formula, space group, method, remark, formation enthalpy [eV/atom]
HfAuGa, F4̄3m, DFT-PBEsol, -, -0.52
InAlZn₂, P4/mmm, hybrid DFT (HSE06), doubtful: it includes the strain energy of another functional's geometry, 0.10
ZrAu, P4/nmm, DFT (r2SCAN), -, -0.61
Hf₂Te₂SeS₇, P1, HSE06+D3(BJ), -, -0.92
TiPtAu, P4/nmm, DFT (LDA), -, -0.75
LaRuRh₂B, P4/mmm, OFR2, -, -0.49
Zr2TiIr2In3, Amm2, optB86b-vdW, doubtful: it includes the strain energy of another functional's geometry, -0.59
MgCd3SeTe3, R3m, hybrid DFT (HSE06), -, -0.77
Y₄AuZn, P4/mmm, DFT (LDA), -, -0.39
BaAu, P6₃/mmc, vdW-DF3-opt2, -, -0.61
AlTaW₄, Cmmm, MS-B86bl, -, 0.02
Ta₂VCo₂Ru, C2/m, r²SCAN+rVV10, -, -0.22
MgZnSSe, P4/mmm, DFT-PBEsol, -, -0.92
ScAuAg, I4mm, r²SCAN+SOC, -, -0.64
ScAl2Si, I-4m2, DFT-PBEsol, -, -0.45
HfPt₃S₆Se₂, P3m1, MACE-MPA-0+D3(BJ) (machine-learned potential), -, -0.73